{"compound": "the transition state of the gas-phase protolysis RhF6 + CH3CH2OH → Rh(CH3CH2O)F5 + HF", "system": "doublet path, step 2 of 2", "method": "ωB97X-D3(BJ)", "remark": "spin-contaminated", "H-F distance (bond that the reaction forms) [Å]": 0.94, "H-F Mayer bond order (bond that the reaction forms)": 0.91}
{"compound": "pre-reactive complex for the protonolysis reaction HfHF₃ + H₂ → HfH₂F₂ + HF in the gas phase", "system": "spin-zero state", "method": "ωB97X-D3(BJ)", "H-F distance (bond that the reaction forms) [Å]": 2.60, "H-F Mayer bond order (bond that the reaction forms)": 0.00}